DFT results

DFT-PBEsol gives Y2Sc2AlN5 (Immm, No. 71) an average volume per atom of 12.1 Å^3/atom.
BEEF-vdW gives Be3ZnS3Se (R3m, No. 160) an average volume per atom of 16.7 Å^3/atom.